When Fe$_{3}$AlGe$_{2}$ (space group P6/mmm, no. 191) (ferromagnetic (0001) planes stacked antiferromagnetically) is calculated with r²SCAN, the net moment is 0.0 μB per atom. We ran PET-MAD-S 1.6+D3(BJ) (machine-learned potential) on CdHgSeTe (space group Pmm2, no. 25) ((010) in-plane biaxial strain of +3%) and found that its volume is 33 Å³ per atom. We ran CHGNet 0.3.0 (machine-learned potential) on TiW2Al6 (space group C222) (at 6 GPa) and found that its volume is 15 Å³ per atom. We ran TM on NbCrP (space group P$\bar{6}$2m, no. 189) (remark: doubtful: it includes the strain energy of another functional's geometry) and found that its energy of formation is -0.8 eV per atom. When CuC$_{2}$N$_{3}$ (copper(I) dicyanamide) (space group Cmcm, no. 63) is calculated with MACE-MPA-0+D3(BJ) (machine-learned potential) (remark: doubtful: it relaxed to a cell whose proportions differ from the given one's by over 8%), the shear modulus (Hill average) is 13.39 GPa, the Young's modulus (Hill average) is 35.34 GPa and the Poisson's ratio (Hill average) is 0.320. When Cs$_{3}$RhF$_{6}$ (space group Fm$\bar{3}$m, no. 225) is calculated with r²SCAN (remark: doubtful), the mean electron mass is 1.68 electron masses. When Nb$_{2}$TaV$_{2}$Al (space group C2/m, no. 12) ([001], [010] shear strain component = +3%) is calculated with SOGGA, the density of states within about 0.2 eV of the Fermi level is 0.941 states/eV per atom, the energy relative to the unstrained cell is 3.325 meV/atom and the shear stress is 2.266 GPa. We ran r²SCAN on CaSiN$_{2}$ (calcium silicon nitride) (space group P4/nmm, no. 129) (remark: doubtful) and found that its hole mass (harmonic mean over directions) is 0.848 m_e. We ran PBE0-1/3 on Ti$_{2}$Sn$_{2}$S$_{5}$Se$_{3}$ (space group P3m1, no. 156) and found that its calculated band gap is 2.0 eV. When In2Ga2S5Se (space group C2) is calculated with B1WC, the calculated smallest direct gap is 0.944 eV. We ran HSE06 on CsCl-type strontium monoxide (P = 20 GPa) and found that its calculated smallest direct gap is 4.240 eV and its hole mass (harmonic mean over directions) is 0.767 m_e. Measurements on SrO (NaCl type, Fm-3m) at ambient pressure find a smallest direct gap of 5.79 eV (single crystal, 2 K, direct gap at X point). We ran PBEsol on nickeline (NiAs) (space group P63/mmc) (remark: without LO-TO splitting) and found that its top optical phonon is 298 cm⁻¹. When TaMn$_{2}$Ga (space group P4/mmm, no. 123) ((001) in-plane biaxial strain of +3.6%) is calculated with vdW-DF-cx, the density of states within about 0.2 eV of the Fermi level is 0.715 states/eV per atom, the mean Fermi velocity is 2.145 10⁵ m/s, the spin polarisation near the Fermi level is -81.71 % and the largest spin moment on one atom is 1.162 μB. When MoMn$_{2}$Ga (space group Fm$\bar{3}$m, no. 225) is calculated with BEEF-vdW (remark: doubtful), the net moment is 1.2 μB per atom. When HfZr7C4As (space group R3m) is calculated with r²SCAN, the bulk modulus is 130 GPa. When kesterite copper zinc tin selenide (space group I$\bar{4}$, no. 82) ([100], [001] shear strain component = +1.5%) is calculated with r²SCAN, the energy relative to the unstrained cell is 0.631 meV/atom and the shear stress is 0.569 GPa. When Sn$_{2}$GeSe$_{3}$ (space group C2/m, no. 12) (C2/m atomic arrangement) is calculated with r²SCANh (remark: doubtful: it includes the strain energy of another functional's geometry), the energy relative to the Immm order is -0.321 meV/atom. When CoZrO$_{3}$ (space group R$\bar{3}$, no. 148) is calculated with MACE-MPA-0 (machine-learned potential), the bulk modulus is 157 GPa. When CsGeBiBr$_{6}$ (space group P312, no. 149) is calculated with HSE06, the bulk modulus is 11 GPa. When Ru3PtPdNi7 (space group Fmmm) (on the lattice of Fe3PtPdNi7) is calculated with r²SCAN, the calculated band gap is 0.0 eV. When BaMgNi5P2 (space group P4/mmm) (+1% uniaxial strain along [110]) is calculated with mBEEF, the calculated band gap is 0.0 eV. We ran PBEsol on Cu$_{4}$Sb$_{6}$N$_{12}$O (space group I$\bar{4}$3m, no. 217) and found that its energy of formation is 0.8 eV per atom. When wolframite indium orthoniobate ((001) in-plane biaxial strain of +1%) is calculated with DD-RSH-CAM, the calculated band gap is 5.8 eV. We ran PBEsol on La3NbO7 (space group Cmcm) (+2.4% uniaxial strain along [010], other dimensions held) and found that its energy relative to the unstrained cell is 3.970 meV/atom and its uniaxial stress, positive in tension is 3.917 GPa.